| formula | space group | functional | magnetic moment [μ_B/atom] |
|---|---|---|---|
| Si3AsTe6 | P21/m | r2SCAN+rVV10 | 0.00 |
| Pd7Au5 | C2/m | OFR2 | 0.00 |